First-principles data

LAK on r2SCAN geometries gives an O atom (bonded to 2 Ga and 1 Zn at 1.85 to 2.07 Å) in amorphous In-Ga-Zn oxide (In:Ga:Zn = 3:2:1) (defect-free, quenched sample 5) (remark: such values missed their lab check; a learned potential made the glass) a ¹⁷O QCC (C_Q) of 5.29 MHz.
LAK on r2SCAN geometries gives an O atom (bonded to 1 In and 2 Ga; 2.60 Å from the defect) at interstitial H (charge -1; as H on metal; nearest metals In at 1.9 Å, Ga at 1.9 Å, Zn at 2.6 Å, Ga at 2.8 Å and Zn at 3.1 Å) in amorphous multicomponent oxide with In, Ga and Zn cations in a mole ratio of 1:4:1 (remark: such values missed their lab check; a learned potential made the glass; usually not the lowest form at this charge; includes a lasting rearrangement of the glass) a ¹⁷O QCC (C_Q) of 4.50 MHz.